Computed values

## Sn₂Mg₂SSe₃ [P3m1]
GGA-PBEsol results
computed minimum direct energy gap: 1.116 eV

## C₅FeO₅ [C2/c], at 1.5 GPa
DD-PBE0 results
computed minimum direct energy gap: 6.540 eV